First-principles data

Q: What does r2SCAN+SOC give for Ti_Sb^{×} in Ti4SiC2Sb (P-6m2, No. 187) (vs. pure elements, 32 atoms/cell)?
A: The defect formation enthalpy ΔH_f is 0.25 eV.

Task: estimate the PET-MAD-S 1.6+D3(BJ) (machine-learned potential) result for V_N^{×} (site 6 of 6) in yttrium scandium indium nitride YSc4InN6 (P3m1, No. 156) (vs. pure elements, 36 atoms/cell).
Answer: defect formation enthalpy ΔH_f 2.51 eV

Task: estimate the r2SCAN+SOC result for N_i^{×} in Cu4Te2S (P2_1/m, No. 11) (vs. pure elements, 28 atoms/cell) (remark: doubtful: it includes the strain energy of another functional's geometry).
Answer: defect formation enthalpy ΔH_f 1.99 eV

Q: What does PBEsol give for V_Zr^{×} in Sc-Zr-Cu compound Sc4ZrCu5 (P4/mmm, No. 123) (vs. pure elements, 40 atoms/cell)?
A: The defect formation enthalpy ΔH_f is 2.11 eV.

Task: estimate the PBEsol result for V_Sr^{×} in barium strontium indium oxide BaSr2InO (P4/mmm, No. 123) (vs. pure elements, 30 atoms/cell).
Answer: defect formation enthalpy ΔH_f 1.27 eV

Q: What does PET-OMAD-S (machine-learned potential) give for Hf_Zr^{×} (site 3 of 3) in hafnium zirconium niobium nitride HfZr3NbN5 (I4mm, No. 107) (vs. pure elements, 50 atoms/cell) (remark: doubtful: the cells may differ in a second way, such as a distortion that only some of them made, so their differences needn't come from the stated change)?
A: The defect formation enthalpy ΔH_f is -0.08 eV.

Q: What does SOGGA give for Sb_In^{×} (next to 2 P and 2 Sb) in AlIn5P4Sb2 (Pmm2, No. 25) (vs. pure elements, 24 atoms/cell) (remark: doubtful: it includes the strain energy of another functional's geometry)?
A: The defect formation enthalpy ΔH_f is 1.34 eV.

Task: estimate the r2SCAN+SOC result for Va_Mo^{×} in V-Mo compound V5Mo (P-3m1, No. 164) (V-rich limit, 36-atom supercell) (remark: doubtful: it includes the strain energy of another functional's geometry).
Answer: defect formation enthalpy ΔH_f 3.11 eV

Q: What does PET-MAD-S 1.6 (machine-learned potential) give for Ir_Al^{×} in Mo-Ir-Pt-Al compound Mo3IrPtAl3 (R3, No. 146) (vs. pure elements, 32 atoms/cell)?
A: The defect formation enthalpy ΔH_f is 0.38 eV.

Q: What does LDA give for V_Cs^{×} in cesium mercury selenide Cs2Hg3Se4 (C2/m, No. 12) (vs. pure elements, 36 atoms/cell) (remark: doubtful: it includes the strain energy of another functional's geometry)?
A: The defect formation enthalpy ΔH_f is 3.04 eV.

Q: What does r2SCAN+rVV10 give for Ga_Fe^{×} (site 1 of 2) in Fe-Co-Ga compound Fe3Co8Ga5 (R-3m, No. 166) (vs. pure elements, 48 atoms/cell) (remark: doubtful: it includes the strain energy of another functional's geometry)?
A: The defect formation enthalpy ΔH_f is 0.57 eV.

Q: What does r2SCAN+SOC give for a neutral Ru vacancy (site 2 of 2) in Ru2Ni3CuAl6 (P4mm) (48-atom cell, from the pure elements) (remark: doubtful: it includes the strain energy of another functional's geometry)?
A: The defect formation enthalpy ΔH_f is 1.53 eV.